Computed values

At the DFT-r2SCAN level, V6CrSn [Pm-3] shows a states at the Fermi level of 0.47 per eV per atom.
At the DFT-r2SCAN level, Bi4Pd15Sb [P4/mmm] shows an electrons per atom (filled shells, Sb 5s) of 1.6, a band centre from the Fermi level (filled shells, Sb 5s) of -10.19 eV, an electrons per atom (filled shells, Sb 5p) of 3.1 and a band centre from the Fermi level (filled shells, Sb 5p) of -5.03 eV.